DFT results

## rhombohedral CsSbF₆ in R3̄, No. 148
r2SCAN meta-GGA results
hole self-trapping energy: 1.663 eV
depth of the self-trapped hole's level: 4.38 eV

## tetragonal InZn₂AgTe₄ in I4̄2m, No. 121
r2SCAN+rVV10 results
remark: no self-trapped carrier was found
hole self-trapping energy: 0.00 eV

## monoclinic GaAgOS in P2₁/c, No. 14
r2SCAN meta-GGA results
remark: no self-trapped carrier was found
hole self-trapping energy: 0.00 eV

## orthorhombic Nb₂CaO₄ in Pbcm, No. 57
r2SCAN meta-GGA results
remark: no self-trapped carrier was found
hole self-trapping energy: 0.00 eV

## triclinic SnHf₃O₈ in P1, No. 1
r2SCAN meta-GGA results
hole self-trapping energy: 0.612 eV
depth of the self-trapped hole's level: 1.72 eV

## tetragonal AuZn₂BS₄ in I4̄2m, No. 121
r2SCAN meta-GGA results
remark: no self-trapped carrier was found
hole self-trapping energy: 0.00 eV

## orthorhombic AlIn₂N₃ in Cmc2₁, No. 36
r2SCAN meta-GGA results
remark: no self-trapped carrier was found
hole self-trapping energy: 0.00 eV

## trigonal BaGeTeO₆ in P312, No. 149
r2SCAN meta-GGA results
hole self-trapping energy: 0.957 eV
depth of the self-trapped hole's level: 2.68 eV

## Mg2ZnO3 in Immm
r2SCAN meta-GGA results
hole self-trapping energy: 0.42 eV
depth of the self-trapped hole's level: 1.12 eV

## triclinic NaRbSe₂O₇ in P1̄, No. 2
r2SCAN meta-GGA results
hole self-trapping energy: 1.018 eV
depth of the self-trapped hole's level: 2.48 eV

## Cu2GaBS4 in I-4
r2SCAN meta-GGA results
remark: no self-trapped carrier was found
hole self-trapping energy: 0.00 eV

## orthorhombic CuY₂KS₄ in Cmcm, No. 63
r2SCAN+rVV10 results
remark: no self-trapped carrier was found
hole self-trapping energy: 0.00 eV

## monoclinic BiLiGe₃Te₅ in Cm, No. 8
r2SCAN meta-GGA results
remark: no self-trapped carrier was found
hole self-trapping energy: 0.00 eV

## trigonal Mg₃SeS₂ in P3̄m1, No. 164
r2SCAN meta-GGA results
remark: no self-trapped carrier was found
hole self-trapping energy: 0.00 eV

## Ca2PN3 in Cmce
r2SCAN meta-GGA results
remark: no self-trapped carrier was found
hole self-trapping energy: 0.00 eV

## Zn2GeSiN4 in P21
r2SCAN meta-GGA results
remark: no self-trapped carrier was found
hole self-trapping energy: 0.00 eV

## monoclinic C₄O₂N₁₀ in P2₁/c, No. 14
r2SCAN+rVV10 results
hole self-trapping energy: 0.162 eV
depth of the self-trapped hole's level: 0.44 eV

## hexagonal ScAuO₂ in P6₃/mmc, No. 194
r2SCAN meta-GGA results
remark: no self-trapped carrier was found
hole self-trapping energy: 0.00 eV

## SrCuSeF in P4/nmm
r2SCAN meta-GGA results
remark: no self-trapped carrier was found
hole self-trapping energy: 0.00 eV

## trigonal La₂O₂Se in P3̄m1, No. 164
r2SCAN+rVV10 results
remark: no self-trapped carrier was found
hole self-trapping energy: 0.00 eV

## orthorhombic Cu₂LiPS₄ in Pmn2₁, No. 31
r2SCAN meta-GGA results
remark: no self-trapped carrier was found
hole self-trapping energy: 0.00 eV

## Ag2InBS4 in I-4
r2SCAN meta-GGA results
remark: no self-trapped carrier was found
hole self-trapping energy: 0.00 eV

## tetragonal ordered GaSb₀.₅P₀.₅ in I4̄2d, No. 122
r2SCAN meta-GGA results
remark: no self-trapped carrier was found
hole self-trapping energy: 0.00 eV

## Ga2GeTe in I-42d
r2SCAN+rVV10 results
remark: no self-trapped carrier was found
hole self-trapping energy: 0.00 eV